r²SCAN+rVV10 gives one Kr atom in amorphous phase of SiO₂ (at one supercell's bottleneck, ringed by 9 Si and 9 O atoms and centred 2.58 Å from the nearest atom of the empty host, with a closest Kr–O contact of 2.84 Å) (remark: a learned potential made the glass) a hop length d over the migration barrier of 6.7 Å, a max. net displacement of a matrix atom in the diffusion jump of 0.2 Å, a single-jump Ea from the less stable side (coarser settings) of 0.17 eV and a saddle-point energy of that single hop relative to its lower-energy endpoint (lower-precision settings) of 0.63 eV. RPBE-D3//r²SCAN+rVV10 gives NO adsorbed on hydroxylated wurtzite ZnO(10-10), with 3.0 terminal OH, 3.0 bridging OH and 3.0 H2O per nm² (coverage 0.75 per nm², intact) (remark: not checked against measurements) an Ead (negative values indicate attraction to the surface) of -0.18 eV. rev-vdW-DF2 gives the reaction RuO(tmm)* → Ru(tmm)* + O* on Ru(0001) (tmm: trimethylenemethane) (remark: this method puts whole depositions too far uphill) a surface reaction energy ΔE, each adsorbate in its own cell of -0.17 eV. ωB97M-V//ωB97X-D3(BJ) gives the gas-phase dissociation AuCl(NH3)⁻ (in loosely held pieces) → Au(NH3) + Cl⁻ (remark: not checked against measurements) a 0 K dissociation energy of 1.21 eV. HSE06 gives an Al atom occupying a Ti lattice site next to an O vacancy defect in anatase titanium dioxide (charge +2, spin 1/2, about C1 symmetry, nucleus: O with 3 Ti at 1.92 to 2.00 Å, 2.73 Å from the atom with the most spin) (remark: the defect's images may have set the spin's place) an a_iso(¹⁷O) of -7.86 MHz, a ¹⁷O anisotropic HFCC A_aniso (A∥ = A_iso + 2A_aniso) of -5.88 MHz, an e²qQ/h for ¹⁷O of -1.14 MHz, a quadrupolar asymmetry parameter ηQ of 0.89, a net spin within the atom's Voronoi cell of 0.033 electrons and a s-projected spin magnetization within the atom's PAW sphere of 0.001 electrons. r²SCAN on r²SCAN+rVV10 geometries gives the reaction Si-N + H2O → Si-OH + H-N of one molecule with one Si-N bond in amorphous phase of Si₂N₂O (for one 1.87 Å Si–N linkage singled out for a low-lying reaction product, its attacked Si joined to 1 O and 3 N and its outgoing N bridging 3 Si at 89° and 153° to the linkage) (remark: not checked against measurements; a learned potential made the glass) an energy of the pre-reaction complex relative to the gas-phase molecule and the bare glass of -0.25 eV. r²SCAN+rVV10//rev-vdW-DF2 predicts that the reaction Mo(PhEt)2* + O* → Mo(cyclo[C(CHCH3)CHCHCHCHCH])(PhEt)* + OH* on Mo(110) (PhEt: ethylbenzene) (remark: the same calculation in rev-vdW-DF2 missed its lab check) has an Ea relative to separately adsorbed reactants of 1.37 eV. r²SCAN+rVV10 predicts that Fe-doped, O-deficient tetragonal HfO₂ (P42/nmc) with Fe on 6.25% of cation sites and compensating vacancies on 1.56% of O sites (stress-free, Hf₃₀Fe₂O₆₃ SQS supercell, one configuration) (remark: the tetragonal cell is distorted, and is tetragonal only on average) has a density ρ of 10.153 g/cm³ and an effective polar-mode frequency of 243 cm^-1. HSE06 ΔSCF on r²SCAN geometries gives a B atom occupying an Al lattice site next to an Al vacancy defect in 2H-aluminum nitride (charge -3, atom: N with 1 B at 1.50 Å and 2 Al at 1.84 to 1.85 Å, 1.5 Å from the defect) (remark: such values missed their lab check) a ΔEB(N 1s) relative to the perfect crystal of -2.54 eV. transition-state theory on ωB97M-V//r²SCAN+rVV10 predicts that phenol adsorbed on a-Al₂O₃ slab with 7.2 surface OH per nm² (cell footprint 1.11 nm², gas pressure set to 10 Pa) (remark: not checked against measurements; includes a surface proton's move; one patch of a glass that a learned potential made; the slab has a lower form) has a log10 of the equilibrium fractional coverage by the intact molecule at 250 °C, ignoring reactions of -2.1. LAK on r²SCAN geometries predicts that Ge (Fd-3m) substitutionally doped with 1.4×10²¹ cm⁻³ Al (3.12 at.%) (periodic neutral impurities, r2SCAN lattice of the undoped host, spin-orbit coupling neglected, conduction band minimum taken at the L point) (remark: not checked against measurements) has an εv − εF for the undoped host with a jellium background at matched hole concentration of 0.484 eV. PBEsol predicts that diffusion of the Al self-interstitial in bulk L12 Al3Sc (remark: not checked against measurements) has a migration energy of 0.04 eV. r²SCAN+rVV10 predicts that the reaction Si-OH + H2O → Si-OH + H2O of one molecule with one Si-OH bond in SiO₂ glass with six Si atoms per OH group (represented by Si₃₆O₇₅H₆) (at a representative 1.62 Å Si–O bond, with the attacked Si coordinated by 4 O, and the leaving O by 1 H and 1 Si at 118° to that bond) (remark: this method missed its lab check on reaction energies; the glass is a bond-switching model; an exchange, so it measures only a rearrangement of the glass) has a final-state energy relative to the free reactant molecule and pristine glass (by-product in the gas phase, negative if exoergic) of 0.00 eV. PBEsol gives the band of the O-H stretch of hydrogen-bonded OH bonded to two Hf (the higher in wavenumber of 2 such; one mode per cell) at the reacting site after the step O-H* + HfCl4 → O-HfCl3* + HCl on hydroxylated monoclinic HfO2(001), with 7.6 bridging OH per nm² (1.1 nm² cell) (remark: not checked against measurements; the product may have lower forms) an out-of-plane IR intensity per cell of 2.8 km/mol. scalar-relativistic PBE0 gives an isolated Mn⁰–Ag⁰ atom pair (lowest-energy electronic solution found, head-on encounter, energy as ECM) (remark: not checked against measurements) a minimum approach distance at an energy of 1 eV of 1.980 Å, a minimum approach distance at an energy of 3 eV of 1.834 Å, a minimum approach distance at an energy of 10 eV of 1.601 Å, a minimum approach distance at an energy of 30 eV of 1.348 Å, a minimum approach distance at an energy of 100 eV of 1.056 Å and a minimum approach distance at an energy of 300 eV of 0.819 Å. r²SCAN+rVV10 gives a zero-bias MIM junction of FE Hf₀.₅Zr₀.₅O₂(001) (Pca2_1) with W(110) on both sides (8 cation planes thick, ordered alloy, bcc W strained to fit the film, abrupt single-domain model, polarization counted from cubic fluorite, with Y in place of all the outermost cations and 1/2 O removed for each outermost cation at its top interface, polarized away from the top interface, planes counted from the interface that the polarization points away from) (remark: not checked against measurements) an out-of-plane polar off-centering of cations relative to anions in cation plane 2 of 0.35 Å, an out-of-plane polar off-centering of cations relative to anions in cation plane 3 of 0.27 Å, an out-of-plane polar off-centering of cations relative to anions in cation plane 4 of 0.27 Å, an out-of-plane polar off-centering of cations relative to anions in cation plane 5 of 0.27 Å, an out-of-plane polar off-centering of cations relative to anions in cation plane 6 of 0.28 Å and an out-of-plane polar off-centering of cations relative to anions in cation plane 7 of 0.28 Å. ωB97M-V without VV10//ωB97X-D3(BJ) gives gaseous HfHF3 (name: trifluorohydridohafnium) a dipole moment of 0.08 D. r²SCAN+rVV10 on rescaled PBEsol geometries predicts that the step along [010] on the Al-ended (100) surface of RuAl (ruthenium aluminide) [Pm-3m] (stepped (301) surface, 8.9 Å terraces separated by unreconstructed monolayer-high steps, edge termination favored by PBEsol at the middle of the chemical potential range, least coordinated site Al with 6 neighbors, 0.5 Al atoms per period above the bulk-plus-terrace count) (remark: this method missed its lab check) has a ledge energy per edge period with μ at the mean of its pure-element bounds of 1048 meV, a step energy per unit length at chemical potentials midway between the pure-element limits of 351.5 meV/Å, an E_step per period (Ru-rich, μ_Ru = μ of pure Ru) of 1398 meV and an E_step per period (Al-rich, μ_Al = μ of pure Al) of 697 meV. LC-ωPBE-D3(BJ)/SMD//B3LYP-D4 gives aqueous-phase OH⁻ attack cleaving the Ge–N linkage of the Ge(OH)₃-NHGe(OH)₃ cluster representing an oxidized germanium nitride surface (microsolvated by 3 extra waters, 1 mol/L etchant, associative route) (remark: this method missed its lab check) an activation free energy at 25 °C (largest rise from the reactants or any earlier minimum) of 24.7 kJ/mol and a lg(k/s⁻¹) per bond from Eyring theory at 25 °C and c(etchant) = 1 mol/L of 8.5. r²SCAN on HSE06 geometries predicts that a substitutional Sn impurity next to H in an interstitial position in diamond cubic silicon [Fd-3m] (charge 0, spin 1/2, about C3v symmetry, nucleus: Sn with 4 Si at 2.55 to 2.83 Å, part of the defect and with the most spin) (remark: this charge is never the stable one; sensitive to the k-mesh) has a net spin within the atom's Voronoi cell of 0.254 electrons. r2SCAN predicts that an excess Cd atom in non-crystalline SiO₂ (charge state 0, averaged over cells) (remark: not checked against measurements; a learned potential made the glass) has a diffusion barrier for 10 Å of travel starting at the global-minimum site of 1.41 eV. r²SCAN+rVV10 predicts that free-standing pristine monolayer 1T-PtSe2 has a highest occupied molecular orbital (HOMO) energy with respect to vacuum of -5.87 eV and a LUMO energy relative to the vacuum level of -4.30 eV. scalar-relativistic LDA gives an isolated As⁰–In⁰ atom pair (lowest state found, classical two-body scattering using the repulsive portion of V(R), COM collision energy) (remark: not checked against measurements) a momentum transfer cross-section σmt at a collision energy of 100 eV of 4.49 Å², a momentum transfer cross-section σmt at a collision energy of 300 eV of 2.92 Å², a momentum transfer cross-section σmt at a collision energy of 1000 eV of 1.65 Å² and a momentum transfer cross-section σmt at a collision energy of 3000 eV of 0.861 Å². r²SCAN+rVV10 predicts that a free-standing (100) slab of tetragonal (P42/nmc) ZrO₂ with 5 cation layers (indices based on a 3.6 × 3.6 × 5.2 Å unit cell, bare surfaces) (remark: not checked against measurements) has a specific surface energy (mean of both faces) of 1.85 J/m^2, an E_rel (reference: bulk monoclinic P21/c) of 924.5 meV per cation, a bulk energy of the parent phase with respect to monoclinic P21/c bulk of 60.9 meV per cation and a size of the vacuum-level shift from one face to the other of 0.00 eV.